Simulation summary

[HSE06] rhombohedral Bi2Te3 (space group R-3m), interstitial As, with the pure elements as reservoirs (remark: a lower state may be missing; not checked against measurements): defect formation energy with EF halfway between the VBM and CBM = 1.76 eV, equilibrium charge state for a mid-gap Fermi level = 3 e, E_form at the VBM (q = +3) = 0.51 eV, E_form at the VBM (q = -1) = 2.50 eV
[HSE06] rutile (TiO2), chromium substitutional on titanium, chemical potentials referenced to the elemental phases (remark: a hybrid suits this metal reservoir poorly; not checked against measurements): defect formation energy with EF halfway between the VBM and CBM = 3.48 eV, equilibrium charge state for a mid-gap Fermi level = -1 e, E_form at the VBM (q = +2) = 2.83 eV, E_form at the VBM (q = +1) = 3.35 eV, E_form at the VBM (q = 0) = 4.18 eV, E_form at the VBM (q = -1) = 5.19 eV
[rev-vdW-DF2 with HSE06 band edges] ZrO2 (space group P42/nmc), Be on Zr's site, with the pure elements as reservoirs (remark: not checked against measurements): defect formation energy with EF halfway between the VBM and CBM = 5.30 eV, equilibrium charge state for a mid-gap Fermi level = -2 e
[r2SCAN with HSE06 band edges] 3C-SiC (space group #216), potassium substitutional on carbon, chemical potentials referenced to the elemental phases (remark: not converged with the cell's size; an unsure finite-size correction; not checked against measurements): defect formation energy with EF halfway between the VBM and CBM = 9.83 eV, equilibrium charge state for a mid-gap Fermi level = 3 e
[r2SCAN with HSE06 band edges] HfZrO4 (space group #65), scandium substitutional on hafnium, chemical potentials referenced to the elemental phases (remark: not checked against measurements): defect formation energy with EF halfway between the VBM and CBM = 0.84 eV, equilibrium charge state for a mid-gap Fermi level = -1 e
[r2SCAN with HSE06 band edges] zinc-blende GeSi, sulfur substitutional on germanium, chemical potentials referenced to the elemental phases (remark: not checked against measurements): defect formation energy with EF halfway between the VBM and CBM = 1.62 eV, equilibrium charge state for a mid-gap Fermi level = 1 e
[rev-vdW-DF2 with HSE06 band edges] 3R-MoS2 (space group #160), antimony substitutional on sulfur, at the 3a Wyckoff position, CN = 3 (Mo), d_avg = 2.40 Å, Δμi = 0 for all exchanged species, referenced to the pure elements (remark: not converged with the cell's size; not checked against measurements): defect formation energy with EF halfway between the VBM and CBM = 1.90 eV, equilibrium charge state for a mid-gap Fermi level = -1 e
[r2SCAN with HSE06 band edges] ZnInGaO4 (space group #160), platinum in an interstitial position, chemical potentials referenced to the elemental phases (remark: a lower state may be missing; not checked against measurements): defect formation energy with EF halfway between the VBM and CBM = 2.94 eV, equilibrium charge state for a mid-gap Fermi level = 2 e